{"compound": "Al3SbC3", "space_group": "R-3m", "system": "disordered solid solution", "method": "r2SCAN meta-GGA", "remark": "The cell didn't keep the structure that is given, since its atoms moved up to 1.8 Å from their sites and it was strained by 5%, so its values are those of a distorted form", "mean Al–C bond distance in the given structure [Å]": 2.11, "mean Sb–C bond distance in the given structure [Å]": 2.48}
{"compound": "LaCoSi3", "space_group": "I4mm", "system": "(001) surface, ending in La over Si and, on the other side, ending in Co over 2 Si", "method": "r2SCAN meta-GGA", "mean surface energy γ [J m-2]": 1.67, "average tensile surface stress (τ11 + τ22)/2 [N/m]": 0.5}
{"compound": "ZrCuGa2", "space_group": "P4/mmm", "system": "(001) surface plane, terminated by half a plane of Ga over ZrCu", "method": "r2SCAN meta-GGA", "WF [eV]": 4.50}
{"compound": "rubidium tungstate", "space_group": "C2/m", "system": "O_i center", "method": "r²SCAN with HSE06 band edges", "(+/0) defect level above the top of the valence band [eV]": 0.66, "(+/0) defect level below the bottom of the conduction band [eV]": 5.51, "(0/-) defect level above the top of the valence band [eV]": 3.32, "(0/-) defect level below the bottom of the conduction band [eV]": 2.86, "(-/2-) defect level above the top of the valence band [eV]": 4.89, "(-/2-) defect level below the bottom of the conduction band [eV]": 1.28}
{"compound": "ZnIn2Se3Te", "space_group": "I-4", "system": "disordered solid solution", "method": "HSE06 hybrid DFT", "calculated band gap including spin-orbit coupling [eV]": 1.49, "calculated band gap bowing parameter [eV]": 1.34, "optical bowing coefficient including spin–orbit interaction [eV]": 1.28}
{"compound": "barium magnesium carbonate", "space_group": "R-3c", "system": "H_i center", "method": "r²SCAN with HSE06 band edges", "remark": "further charges may be stable", "(+/-) defect level above the top of the valence band [eV]": 3.19, "(+/-) defect level below the bottom of the conduction band [eV]": 3.09}
{"compound": "TlPt2Se3", "space_group": "P-3m1", "system": "H_i center", "method": "r²SCAN with HSE06 band edges", "(+/0) defect level above the top of the valence band [eV]": 0.65, "(+/0) defect level below the bottom of the conduction band [eV]": 0.34}
{"compound": "zirconia", "space_group": "Pca2_1", "system": "Ta_Zr center", "method": "HSE06 hybrid DFT", "emission linewidth at 300 K for hole capture by the 0 charge state [eV]": 0.67}
{"compound": "CuAu-ordered GaAlN2", "space_group": "P-4m2", "system": "interstitial N", "method": "r²SCAN with HSE06 band edges", "(2+/+) defect level above the top of the valence band [eV]": 0.56, "(2+/+) defect level below the bottom of the conduction band [eV]": 3.61, "(+/0) defect level above the top of the valence band [eV]": 2.06, "(+/0) defect level below the bottom of the conduction band [eV]": 2.11, "(0/-) defect level above the top of the valence band [eV]": 3.15, "(0/-) defect level below the bottom of the conduction band [eV]": 1.02}
{"compound": "MnFe4B2P", "space_group": "I4/mcm", "system": "(001) surface, ending in half a plane of P over 2 Fe", "method": "r2SCAN meta-GGA", "local magnetic moment of the topmost Fe atoms [μB]": 2.24, "local magnetic moment of the topmost Mn atoms [μB]": 2.55}
{"compound": "indium gallium zinc oxide", "space_group": "R3m", "system": "La_Ga center, at the defect's most favorable μ limit", "method": "r²SCAN with HSE06 band edges", "E_form at the VBM (q = +1) [eV]": 1.87, "E_form at the VBM (q = 0) [eV]": 2.30}
{"compound": "silicon", "system": "(Se_Si + Sn_Si) complex", "method": "HSE06 hybrid DFT", "total spin moment for q = +2 [μB]": 0, "total spin moment for q = +1 [μB]": 1, "total spin moment for q = 0 [μB]": 0}
{"compound": "Bi3TiO7", "space_group": "C222_1", "system": "(001) surface plane, terminated by 2 O over BiTi", "method": "r2SCAN meta-GGA", "WF [eV]": 5.23}
{"compound": "Ba3ThSe5S2", "space_group": "Imm2", "system": "Br_S center, at the defect's most favorable μ limit", "method": "r²SCAN+rVV10 with HSE06 band edges", "midgap formation energy [eV]": 0.58}
{"compound": "AlB2-type scandium diboride", "space_group": "P6/mmm", "system": "neutral V_Sc center, Sc-rich conditions", "method": "r2SCAN meta-GGA", "energy of formation [eV]": 5.21}
{"compound": "Ga3AlN4", "space_group": "Pm", "system": "N_Al center, at the defect's most favorable μ limit", "method": "r²SCAN with HSE06 band edges", "midgap formation energy [eV]": 8.93}